HSE06@PBE run on rock-salt BaSe in Fm-3m finished: calculated smallest direct gap = 2.979 eV [lab value: smallest direct gap 3.66 eV (NaCl type, single crystal, 2 K, direct gap at X point)]